With PBEsol, we obtain for Eu2CuAu3Ge4 in C222 a ΔHf of -0.55 eV/atom.

With r2SCAN+rVV10, we obtain for HgZnSe2 in Cm an electron band mass of 0.04 m_e.

Calculations on Y substituting for La in Ba3Mg4La in P4/mmm (1 in 4) with r2SCAN yield a lattice parameter along the a axis of 4.176 Å, a c-axis lattice parameter of 17.66 Å, a doped-site bond distance d_avg, averaged over the 8 nearest neighbours of 3.302 Å and a volumetric strain based on volume per atom of -1.249 %.

Calculations on Fe6Pt2PdNi in P4mm with r2SCAN yield a lattice parameter along the a axis of 2.724 Å and a c-axis lattice parameter of 17.56 Å.